First-principles data

[DFT (PBEsol)] Ti3Ir2AuGa2Al (Amm2): Debye temperature (elastic) = 380.2 K
[hybrid DFT (HSE06)] K₂Li₂PtO₄ (C2/m): calculated min. direct gap = 3.236 eV
[hybrid DFT (HSE06)] YScIn₂N₄ (R3m), uniaxially strained by -1% along [0001]: calculated min. direct gap = 2.553 eV
[hybrid DFT (HSE06)] NaZr2BiTe2 (R-3m): softest optical mode frequency at q = 0 (negative if unstable) = 72.09 1/cm